First-principles data

Task: estimate the LAK result for C_N in the TiN(001)/m-HfO2(010)/TiN(001) stack with 3.7 excess O per nm² (site in the electrode's interface layer (interface 1), CN(Ti) = 5, 9.4×10¹³ cm⁻²) (remark: one site in one model; not checked against measurements).
Answer: defect formation energy (DFE) at the electrode's EF, w.r.t. C(graphite) and molecular N2 2.20 eV

Q: What does r²SCAN give for interstitial H in a stack of monoclinic ZrO2(010) between TiN(001) electrodes with 5.5 more O per nm² (2.0 Å from the electrode's outer plane at interface 1, 9.2×10¹³ per cm²) (remark: one site in one model; not checked against measurements)?
A: The E^f at EF of the metal electrode, vs. H2 molecules is 0.07 eV.

Task: estimate the HSE result for an O vacancy in a stack of monoclinic HfO2(001) between TaN(001) electrodes (6.2 Å from the electrode's outer plane at interface 2, in the monoclinic HfO2, at a site bonded to 3 Hf, 7.5×10¹³ per cm²) (remark: one site in one model; not checked against measurements).
Answer: E^f at EF of the metal electrode, vs. O2 molecules 6.66 eV, O scavenging energy with the electrode interior taking up this site's O interstitially (negative = energy gain) 4.60 eV, E_scav(O), this site → pre-existing V_N in the electrode (negative = exothermic) 4.19 eV and interface segregation energy of O from this site, nearer interface (negative if favourable) 1.00 eV

Task: estimate the r²SCAN result for an O vacancy in a stack of monoclinic HfO2(001) sandwiched between Ti3AlC(001) electrodes (site in the monoclinic-phase HfO2 film with 3 Hf bonds, 7.4 Å from the electrode's outermost plane at interface 1, 7.5×10¹³ cm⁻²) (remark: one site in one model; not checked against measurements).
Answer: E^f at EF of the metal electrode, vs. O2 molecules 6.82 eV, O scavenging energy with the electrode interior taking up this site's O interstitially (negative = energy gain) 2.66 eV, E_scav(O), this site → pre-existing V_C in the electrode (negative = exothermic) 1.19 eV and interface segregation energy of O from this site, nearer interface (negative if favourable) 1.24 eV